Computed values

* Cs3KCu2Cl6 in P-3m1, trigonal: r2SCAN+rVV10 shortest Cu–Cl bond length 2.19 angstrom, shortest K–Cl bond length 2.97 angstrom, shortest Cs–Cl bond length 3.40 angstrom, shortest Cs–Cu bond length 3.48 angstrom